First-principles data

1. Ru(EtCp)(dmpd) adsorbed on Ru(0001), dmpd: 2,4-dimethylpentadienyl: detailed balance with unit sticking on optB88-vdW//rev-vdW-DF2 (remark: the same calculation in rev-vdW-DF2 missed its lab check on binding energies; an adsorbed state has a lower form, perhaps behind a barrier) log10 of the rate constant for desorption in s⁻¹ at 200 °C 1.3, log10 of the rate constant for desorption in s⁻¹ at 300 °C 4.0, log10 of the rate constant for desorption in s⁻¹ at 400 °C 6.0
2. Mo(110) with adsorbed Al(CH$_{3}$)I$_{2}$: detailed balance with unit sticking on RPBE//rev-vdW-DF2 (remark: the same calculation in rev-vdW-DF2 missed its lab check on binding energies; a bond is so stretched that an adsorbate may be little more than its pieces; a pose with a barely broken bond is lower; some starts fell apart, so it may be short-lived) log10 of the rate constant for desorption in s⁻¹ at 200 °C -10.5, log10 of the rate constant for desorption in s⁻¹ at 300 °C -5.6, log10 of the rate constant for desorption in s⁻¹ at 400 °C -2.3
3. SiI$_{2}$ bound to the silicon-terminated (10$\bar{1}$1) face of hexagonal-phase MoSi$_{2}$: detailed balance with unit sticking on optB88-vdW//rev-vdW-DF2 (remark: the same calculation in rev-vdW-DF2 missed its lab check on binding energies; the surface itself rearranges) log10 of the rate constant for desorption in s⁻¹ at 200 °C -9.8, log10 of the rate constant for desorption in s⁻¹ at 300 °C -5.1, log10 of the rate constant for desorption in s⁻¹ at 400 °C -1.8
4. Rh(111) with adsorbed ZnCl$_{2}$: detailed balance with unit sticking on rev-vdW-DF2 (remark: this method missed its lab check on binding energies; some starts fell apart, so it may be short-lived) log10 of the rate constant for desorption in s⁻¹ at 200 °C -3.7, log10 of the rate constant for desorption in s⁻¹ at 300 °C -0.4, log10 of the rate constant for desorption in s⁻¹ at 400 °C 1.9
5. Ni(111) with adsorbed AlHCl$_{2}$: detailed balance with unit sticking on RPBE//rev-vdW-DF2 (remark: the same calculation in rev-vdW-DF2 missed its lab check on binding energies; some starts fell apart, so it may be short-lived) log10 of the rate constant for desorption in s⁻¹ at 200 °C 10.1, log10 of the rate constant for desorption in s⁻¹ at 300 °C 11.1, log10 of the rate constant for desorption in s⁻¹ at 400 °C 11.8
6. chd adsorbed on Si-terminated Mo3Si(110), chd: 1,3-cyclohexadiene: detailed balance with unit sticking on optB88-vdW//rev-vdW-DF2 (remark: the same calculation in rev-vdW-DF2 missed its lab check on binding energies) log10 of the rate constant for desorption in s⁻¹ at 200 °C 3.9, log10 of the rate constant for desorption in s⁻¹ at 300 °C 6.4, log10 of the rate constant for desorption in s⁻¹ at 400 °C 8.1